{"formula": "complex of added chlorine and a trivalent carbon center (back-bonded to three Si) near the interface in SiO2-covered polar-face 4H-SiC", "case": "0.9 Å into the 4H-SiC from interface 2, the C face, (000-1), of 4H-SiC against SiO2", "xc": "DFT (r2SCAN)", "remark": "one site in one model; shallow levels aren't counted; a lower structure may be missing", "stable charge across the gap of 4H-SiC [e]": 0.00}